Simulation summary

r²SCAN predicts that Ti2AlN in P63/mmc has a (1/ρ)(dρ/dT) at 300 K of 0.46 % per K, a specific electrical resistance at 77 K of 0.96 μΩ-cm, a 300 K resistivity of a 8 nm line along the most conductive of the three axes of 29 μΩ-cm, a current-weighted MFP at 300 K of 8.3 nm, a τ$_{Drude}$ (300 K) of 18 fs and an electron thermal conductivity k$_{e}$ at 300 K (WF law) of 41 W m⁻¹ K⁻¹.

r²SCAN gives orthorhombic LaAg$_{2}$ intermetallic in No. 74 a (1/ρ)(dρ/dT) at 300 K of 0.34 % per K, a specific electrical resistance at 77 K of 10 μΩ-cm, a 300 K resistivity of a 8 nm line along the most conductive of the three axes of 49 μΩ-cm, a current-weighted MFP at 300 K of 3.9 nm, a τ$_{Drude}$ (300 K) of 7.1 fs and an electron thermal conductivity k$_{e}$ at 300 K (WF law) of 16 W m⁻¹ K⁻¹.